Simulation summary

tetragonal Ba$_2$HfTaO$_6$ [P4/mmm, No. 123] by PET-MAD-S 1.6 (machine-learned potential) → volume per atom 14.1 Å3/atom